Calculated properties

Zn3In2Te6 [R3], at 300 K by r²SCAN+rVV10 -> frequency at 50% cumulative lattice thermal conductivity 25 cm-1, frequency at 90% cumulative lattice thermal conductivity 52 cm-1
K3Bi3HfSe8 [R-3m], at 300 K by r²SCAN+rVV10 -> frequency at 50% cumulative lattice thermal conductivity 33 cm-1, frequency at 90% cumulative lattice thermal conductivity 113 cm-1
orthorhombic Lu₇YO₁₂ [I2₁2₁2₁, orthorhombic], at T = 600 K by DFT (r2SCAN) -> frequency at 50% cumulative lattice thermal conductivity 47 cm-1, frequency at 90% cumulative lattice thermal conductivity 96 cm-1
SrAl2Se4 [Cccm], at 300 K by r²SCAN+rVV10 -> frequency at 50% cumulative lattice thermal conductivity 47 cm-1, frequency at 90% cumulative lattice thermal conductivity 155 cm-1
rhombohedral Zn₂Sc₂O₅ [R3m, rhombohedral], at T = 600 K by DFT (r2SCAN) -> frequency at 50% cumulative lattice thermal conductivity 81 cm-1, frequency at 90% cumulative lattice thermal conductivity 242 cm-1
rhombohedral MgCd₄Te₅ [R3m, rhombohedral], at T = 300 K by r²SCAN+rVV10 -> frequency at 50% cumulative lattice thermal conductivity 23 cm-1, frequency at 90% cumulative lattice thermal conductivity 59 cm-1
Mn2TiS4 [C2/m], at 300 K by DFT (r2SCAN) -> frequency at 50% cumulative lattice thermal conductivity 61 cm-1, frequency at 90% cumulative lattice thermal conductivity 183 cm-1
tetragonal Ga₂SnTe [I4̄2d, tetragonal], at T = 600 K by r²SCAN+rVV10 -> frequency at 50% cumulative lattice thermal conductivity 28 cm-1, frequency at 90% cumulative lattice thermal conductivity 80 cm-1
orthorhombic Cs₂Pd₃S₄ [Fmmm, orthorhombic], at T = 300 K by r²SCAN+rVV10 -> frequency at 50% cumulative lattice thermal conductivity 59 cm-1, frequency at 90% cumulative lattice thermal conductivity 139 cm-1
monoclinic Ag₂MgF₈ [P2₁/c, monoclinic], at T = 600 K by DFT (r2SCAN) -> frequency at 50% cumulative lattice thermal conductivity 43 cm-1, frequency at 90% cumulative lattice thermal conductivity 191 cm-1
orthorhombic MgSe₂O₅ [Pbcn, orthorhombic], at T = 300 K by DFT (r2SCAN) -> frequency at 50% cumulative lattice thermal conductivity 52 cm-1, frequency at 90% cumulative lattice thermal conductivity 194 cm-1
hexagonal Y₃(SeO₃)₄F [P6₃, hexagonal], at T = 300 K by DFT (r2SCAN) -> frequency at 50% cumulative lattice thermal conductivity 32 cm-1, frequency at 90% cumulative lattice thermal conductivity 144 cm-1
MgTi2O5 [C2/c], at 300 K by DFT (r2SCAN) -> frequency at 50% cumulative lattice thermal conductivity 92 cm-1, frequency at 90% cumulative lattice thermal conductivity 262 cm-1
monoclinic Ba₂Mo₃O₁₀ [C2/m, monoclinic], at T = 300 K by r²SCAN+U -> frequency at 50% cumulative lattice thermal conductivity 47 cm-1, frequency at 90% cumulative lattice thermal conductivity 296 cm-1
rhombohedral MgZrN₂ [R3̄m, rhombohedral], at T = 600 K by DFT (r2SCAN) -> frequency at 50% cumulative lattice thermal conductivity 121 cm-1, frequency at 90% cumulative lattice thermal conductivity 346 cm-1
hexagonal CdTe [P6₄22, hexagonal], at T = 300 K by r²SCAN+rVV10 -> frequency at 50% cumulative lattice thermal conductivity 29 cm-1, frequency at 90% cumulative lattice thermal conductivity 77 cm-1
BiInO4 [P2/c], at 300 K by DFT (r2SCAN) -> frequency at 50% cumulative lattice thermal conductivity 59 cm-1, frequency at 90% cumulative lattice thermal conductivity 181 cm-1
orthorhombic CuP₄Se₄I [Cmce, orthorhombic], at T = 300 K by r²SCAN+rVV10 -> frequency at 50% cumulative lattice thermal conductivity 29 cm-1, frequency at 90% cumulative lattice thermal conductivity 115 cm-1
monoclinic Gd₂Cl₃ [C2/m, monoclinic], at T = 300 K by r²SCAN+rVV10 -> frequency at 50% cumulative lattice thermal conductivity 42 cm-1, frequency at 90% cumulative lattice thermal conductivity 90 cm-1
rhombohedral MnCrTi(PO₄)₃ [R3c, rhombohedral], at T = 300 K by r²SCAN+U -> frequency at 50% cumulative lattice thermal conductivity 70 cm-1, frequency at 90% cumulative lattice thermal conductivity 188 cm-1
rhombohedral GaSiSe [R3̄m, rhombohedral], at T = 600 K by r²SCAN+rVV10 -> frequency at 50% cumulative lattice thermal conductivity 63 cm-1, frequency at 90% cumulative lattice thermal conductivity 161 cm-1
Y2Ti4O11 [C2/c], at 300 K by DFT (r2SCAN) -> frequency at 50% cumulative lattice thermal conductivity 66 cm-1, frequency at 90% cumulative lattice thermal conductivity 270 cm-1
trigonal Na₂GeTeO₆ [P3̄1c, trigonal], at T = 600 K by DFT (r2SCAN) -> frequency at 50% cumulative lattice thermal conductivity 80 cm-1, frequency at 90% cumulative lattice thermal conductivity 217 cm-1
MgCdS2 [I41/amd], at 300 K by DFT (r2SCAN) -> frequency at 50% cumulative lattice thermal conductivity 32 cm-1, frequency at 90% cumulative lattice thermal conductivity 167 cm-1